Calculated properties

Compound & Symmetry & Case & Theory & Remark & Result \\
\hline
ZnVOF5 & I4mm & - & r2SCAN+rVV10 & - & volume 14 Å³ per atom \\
W$_{17}$FeSi$_{36}$ & P4/mmm & - & r²SCAN & - & energy of formation -0.3 eV per atom \\
MgAl$_4$B$_2$O$_{10}$ & P2$_1$/c & - & r²SCAN & - & net moment 0.0 μB per atom \\
Ba$_7$BiCu$_4$Ir$_4$O$_{24}$ & P4$_2$ & - & r2SCAN+U & - & volume 13 Å³ per atom \\
VTcSi$_4$ & P2$_1$/m & - & r²SCAN & - & shear modulus 149 GPa; Young's modulus 357 GPa \\
Ca$_3$Cu$_2$Al$_2$O$_5$S$_2$ (105) surface & I4/mmm & - & r²SCAN & may be polar & surface energy 1.2 J/m² \\
CuZn$_{10}$GaS$_{12}$ & P31m & - & r2SCANh & - & energy of formation -0.9 eV per atom \\
Ti$_4$Ta$_2$PbC$_4$Sb$_3$ & P-3m1 & - & GGA-PBEsol & - & volume 17 Å³ per atom \\
Ni$_5$ZnGe$_3$ (10-10) surface & P6$_3$/mcm & slab: large & RPBE & - & adsorption energy of H by RPBE -0.35 eV; adsorption energy of S by RPBE -0.99 eV; adsorption energy of H less that of S by RPBE 0.64 eV \\
In$_{10}$Ga$_4$Se$_{21}$ & P31c & - & HSE & - & theoretical band gap 1.3 eV \\
AgCd2AlS4 & I-42m & - & G0W0@r2SCAN (with r2SCAN's spin-orbit coupling added) & - & theoretical excess of the least direct gap over the band gap by G0W0 with spin-orbit coupling 0.03 eV \\
TcN & Pm-3m & - & r²SCAN & - & density 8.59 g/cm³; cohesive energy 5.63 eV/atom; states at Fermi level 0.694 per eV per atom \\
La5Sb2Te2 & I4/mmm & - & r2SCAN+rVV10 & - & density 6.54 g/cm³; energy above competing phases 11 meV/atom; cohesive energy 5.04 eV/atom; states at Fermi level 0.54 per eV per atom \\
ScHfAu$_2$N & P3m1 & - & r²SCAN & - & density 12.79 g/cm³; cohesive energy 5.48 eV/atom; states at Fermi level 0.372 per eV per atom \\
SrAgTiTaO$_6$ & R3 & - & r²SCAN & - & net moment 0.0 μB per atom \\
Li$_4$Ho$_3$ScTe$_8$ (0001) surface & R-3m & - & r2SCAN+rVV10 & 4f levels left out & semilocal electron affinity 3.09 eV; semilocal ionisation energy 4.18 eV \\
B33 HfNi & Cmcm & - & r²SCAN & - & spin polarisation of the current, negative for the minority spin 0.00 %; lowest plasma frequency of any direction 3.56 eV; highest plasma frequency of any direction 4.23 eV; resistivity times mean free path 14.5 10⁻¹⁶ Ω m²; resistivity times mean free path, along the best axis 11.9 10⁻¹⁶ Ω m²; resistivity times mean free path, along the worst axis 17.6 10⁻¹⁶ Ω m² \\
KW$_{19}$N$_{30}$ & P-62m & - & r²SCAN & - & energy of formation -0.5 eV per atom \\
MnReO$_5$ & I-4 & - & r²SCAN & - & bulk modulus 20 GPa \\
Ti$_2$NbN$_4$ & P-3m1 & - & r²SCAN & - & energy of formation -1.3 eV per atom \\
cubic antiperovskite Ba$_3$BiN (210) surface & - & - & r²SCAN & perhaps lowered by a distortion & surface energy 0.5 J/m² \\
CdHfO$_3$ & R-3 & - & r²SCAN & - & bulk modulus 157 GPa \\
Sr6O5S & C2/m & Ag on Sr's site & the study of a defect (r2SCAN, against HSE06's band edges) & - & defect's formation energy in mid-gap, under the growth that favours it 0.87 eV \\
W$_2$Se$_3$S & Cmce & - & r²SCAN & - & net moment 0.0 μB per atom \\
ZrSiSe & P4/nmm & - & r2SCAN+rVV10 & - & net moment 0.0 μB per atom \\
Na$_2$Tl$_5$Ag$_3$Mg$_2$Hg$_2$S$_{14}$ (60-1) surface & C2/m & - & r²SCAN & perhaps lowered by a distortion & surface energy 0.3 J/m² \\
Ca$_5$Y$_4$Ge$_{10}$ & Amm2 & - & r²SCAN & - & density 4.80 g/cm³; energy above competing phases 26 meV/atom; cohesive energy 4.25 eV/atom; states at Fermi level 0.31 per eV per atom \\
Ni$_{11}$Mn$_3$O$_{16}$ & C2/m & - & r2SCAN+U & - & shear modulus 93 GPa; Young's modulus 238 GPa \\
MnRuGa$_2$ & I4/mmm & - & r²SCAN & - & largest atomic moment 3.69 μB; magnetisation 0.00 T; size of the spin polarisation at Fermi level 0.00 %; lead of parallel spins over the best other order -74.1 meV per magnetic atom \\
CsRbSn$_2$P$_2$ (01-11) surface & P3m1 & - & r²SCAN & may be polar & surface energy 0.4 J/m² \\
ScVGa$_4$ & I-4m2 & - & r²SCAN & - & energy of formation -0.4 eV per atom \\
Pt2PdSi & Pnma & (101) surface & r²SCAN & - & work function 4.9 eV \\